β-Ga₂O₃, pair made of gallium-site germanium and oxygen-site nitrogen, 0 charge state, Ga site with CN = 4 and O site with CN = 4, Cs symmetry by r2SCAN -> d(N–Ge) at the defect 1.787 Å, total spin magnetic moment 0 Bohr magnetons